Simulation summary

RhIr3Sr2 (R-3m, no. 166); PBEsol+U; density of states within about 0.4 eV of the Fermi level: 1.032 states/eV per atom
GaAl3N3Sb (P3m1), sheet, 2 layers; r²SCAN+rVV10 (remark: doubtful: the differences between the cells may be largely numerical noise or rounding); work function: 4.70 eV
SrZn3 (C2/m), (100) surface, 15.2 Å film; r2SCAN meta-GGA; mean distance to the nearest neighbour: 2.724 Å; distance between the film's outermost nuclei: 14.16 Å; shortest distance between two atoms: 2.428 Å
WTi7C6N2 (Pm, no. 6), Pb_Ti (site 1 of 7), sublattice concentration 1/14; MS0; density of states within about 0.4 eV of the Fermi level: 0.287 states/eV per atom
ZnRhHf2, (110)-oriented film, about 9 Å thick, with copper in place of the outermost rhodium; r2SCAN meta-GGA; work function: 4.33 eV
Ti3ZrHf2N6 (Cm, no. 8); optPBE-vdW (remark: doubtful: it includes the strain energy of another functional's geometry); formation energy: -1.85 eV per atom
MgY2F8 (C2/m), (001) surface, 8.6 Å film; HISS; calculated smallest direct gap: 9.524 eV
Zn5Ir6Ge (010) surface (Cmmm, no. 65), t_film = 6.4 Å; r²SCAN+SOC; density of states within about 0.2 eV of the Fermi level: 0.684 states/eV per atom
LaPdGa4 (Cmcm), (110) surface, 12.5 Å film; BEEF-vdW (remark: doubtful: it includes the strain energy of another functional's geometry); surface energy: 0.91 J/m²
Au3PtZr2 (P4mm, no. 99), Hf_Zr (next to 6 Au and 4 Pt), sublattice concentration 1/8; r²SCAN+rVV10; substitution energy: 0.00 eV
Zn4AuHf (P6/mmm, no. 191); r²SCAN+D3(BJ)+SOC; calculated band gap: 0.00 eV
Sc3Cu2Al (P4/mmm), neutral Al-on-Sc antisite (8-fold site), 24-atom cell; r2SCAN meta-GGA; density of states within about 0.4 eV of the Fermi level: 0.618 states/eV per atom